DFT results

* monoclinic hafnium dioxide, fluorine–lutetium complex (F_O–Lu_Hf): HSE06 (remark: shallow levels aren't counted) upper limit of the stable charge-state range 1 e, lowest stable charge state -1 e